## orthorhombic ordered Ta0.75Nb0.25P (Pmm2)
SCAN results
density of states within about 0.2 eV of the Fermi level: 0.164 states/eV per atom

## rhombohedral Sn4NiCo3 (R3)
PBE results
density of states within about 0.2 eV of the Fermi level: 0.486 states/eV per atom

## trigonal ordered Sn0.125Si0.375Ge0.5 (P3m1), -0.5% biaxial strain in the (11-20) plane
PBEsol results
density of states within about 0.2 eV of the Fermi level: 0.046 states/eV per atom
energy relative to the unstrained cell: 0.632 meV/atom
mean in-plane stress, positive in tension: -0.788 GPa

## monoclinic GaAgTeSe (Pm)
r²SCAN results
density of states within about 0.2 eV of the Fermi level: 0.355 states/eV per atom

## awaruite (FeNi3), +3% biaxial strain in the (001) plane, other dimensions held
PBEsol results
density of states within about 0.2 eV of the Fermi level: 0.782 states/eV per atom
spin polarisation near the Fermi level: -59.68 %
largest spin moment on one atom: 2.902 μB
energy relative to the unstrained cell: 26.27 meV/atom
mean in-plane stress, positive in tension: 12.42 GPa
measured: unstrained FeNi3 (Cu3Au type (L1_2), Pm-3m): ordered moment 2.97 μB (for Fe, 298 K, neutron diffraction and magnetization)

## trigonal MoHfS3Te (P3m1), +2% biaxial strain in the (0001) plane
optB88-vdW results
density of states within about 0.2 eV of the Fermi level: 0.255 states/eV per atom

## fcc calcium metal (Fm-3m), -1% uniaxial strain along [001]
PBE results
density of states within about 0.2 eV of the Fermi level: 1.307 states/eV per atom
energy relative to the unstrained cell: 0.105 meV/atom
uniaxial stress, positive in tension: -0.072 GPa

## hexagonal InLi2Si (P6_3/mmc), at 2 GPa
PBE results
remark: doubtful
density of states within about 0.2 eV of the Fermi level: 0.464 states/eV per atom

## hcp iridium (P6_3/mmc)
RPBE results
density of states within about 0.2 eV of the Fermi level: 1.261 states/eV per atom
mean Fermi velocity: 5.150 10⁵ m/s

## tetragonal PtGe3Se3Te (P4/mmm), -1% uniaxial strain along [110]
LDA results
remark: doubtful
density of states within about 0.2 eV of the Fermi level: 0.255 states/eV per atom

## tetragonal Si2P2O (I4/mmm)
PBE+D3 results
density of states within about 0.2 eV of the Fermi level: 0.213 states/eV per atom

## tetragonal MoReO6 (P4/mmm)
PBEsol results
density of states within about 0.2 eV of the Fermi level: 0.152 states/eV per atom